First-principles data

r2SCAN gives a Ca2Sr2Ba2RbH5S4(100) slab (space group C2/m) a surface formation energy of 0.3 J m-2. r²SCAN+U+rVV10 gives an alpha-copper(II) orthovanadate(011) slab (space group P-1) a surface formation energy of 0.9 J m-2. r2SCAN predicts that a Co2FeMn(110) slab (space group P4/mmm) has a surface formation energy of 2.6 J m-2. r2SCAN predicts that a Li7AsO2(110) slab (space group Fd-3m) has a surface formation energy of 0.3 J m-2. r2SCAN gives an Au2Pt6YNaB2(10-11) slab (space group P6/mmm) a surface formation energy of 1.4 J m-2. r2SCAN predicts that the (0001) surface of CaHfZr2C2N2 (space group R3m) has a surface formation energy of 2.1 J m-2. r2SCAN gives a V3NbO10(012) slab (space group P21) (remark: perhaps lowered by a distortion) a surface formation energy of 0.6 J m-2. r2SCAN predicts that a copper(II) selenide(211) slab (space group F-43m) has a surface formation energy of 0.4 J m-2. r²SCAN+rVV10 predicts that the (122) surface of Cs5RbPtTe2 (space group Amm2) has a surface formation energy of 0.3 J m-2. r2SCAN gives a nickel trialuminide(111) slab (space group C2/m) (ISPIN = 1) a surface formation energy of 1.3 J m-2. PBEsol predicts that an AlNi4Ca(110) slab (space group Cmmm) (ISPIN = 1) has a surface formation energy of 1.7 J m-2. r2SCAN gives a BiLa2LiO6(001) slab (space group P21/c) a surface formation energy of 0.9 J m-2. LDA gives an AlPrLi2O4(001) slab (space group I-42m) a surface formation energy of 1.2 J m-2. r2SCAN predicts that the (310) surface of Sr2AlCrO5 (space group Ima2) (remark: may be polar) has a surface formation energy of 1.5 J m-2. r2SCAN gives the (301) surface of Fe8Ga (space group I4/mmm) a surface formation energy of 2.3 J m-2. r2SCAN predicts that a Fe2SmSi2(105) slab (space group I4/mmm) (ISPIN = 1) has a surface formation energy of 1.9 J m-2. r2SCAN predicts that a Sc3BO6(100) slab (space group Pnma) has a surface formation energy of 1.5 J m-2. r2SCAN gives a FeWGe(110) slab (space group F-43m) (ISPIN = 1) a surface formation energy of 2.9 J m-2. r2SCAN gives the (110) surface of Ca3SiO (space group Pm-3m) a surface formation energy of 0.9 J m-2. r²SCAN+rVV10 gives a LiVO4H2(22-3) slab (space group C2/c) a surface formation energy of 0.6 J m-2. r²SCAN+rVV10 predicts that a zirconium diantimonide(001) slab (space group P4/nmm) has a surface formation energy of 0.2 J m-2. r2SCAN predicts that the (100) surface of Li2CuSbS4 (space group I-42m) has a surface formation energy of 0.5 J m-2. r²SCAN+rVV10 gives a MoIn31Se40S8(001) slab (space group P1) a surface formation energy of 0.4 J m-2. r2SCAN predicts that a ZrHf2Sc2Ge3(001) slab (space group Cmcm) has a surface formation energy of 1.6 J m-2. r2SCAN predicts that a Zn2I2BrCl(021) slab (space group Cmc21) has a surface formation energy of 0.1 J m-2. r²SCAN+rVV10 predicts that a copper iodide(061) slab (space group Cmcm) has a surface formation energy of 0.1 J m-2. r²SCAN+rVV10 gives the (100) surface of Cu4SnSiTe6 (space group P1) a surface formation energy of 0.5 J m-2. r2SCAN predicts that a Ga16In8PN23(10-1) slab (space group Pm) has a surface formation energy of 1.5 J m-2. r²SCAN+rVV10 predicts that a Bi4TeSe5(01-12) slab (space group P-3m1) has a surface formation energy of 0.4 J m-2. r²SCAN+rVV10 gives a Mg2Y2Si2Te(10-11) slab (space group P63/mmc) (remark: may be polar) a surface formation energy of 1.1 J m-2. r2SCAN predicts that a Tc4Ti2Sc(01-18) slab (space group R-3m) has a surface formation energy of 2.8 J m-2. r2SCAN gives the (010) surface of WIr (space group Pnma) a surface formation energy of 2.7 J m-2.